First-principles data

GGA-PBE predicts that AlCo (P4/mmm) (remark: doubtful: it includes the strain energy of another functional's geometry) has an enthalpy of mixing ΔH_mix with respect to pure Fm-3m aluminum and Fm-3m cobalt of -608.9 meV/atom.
MS2 predicts that AlCo3 (No. 221) (remark: doubtful: it includes the strain energy of another functional's geometry) has an enthalpy of mixing ΔH_mix with respect to pure Fm-3m aluminum and Fm-3m cobalt of -242.2 meV/atom.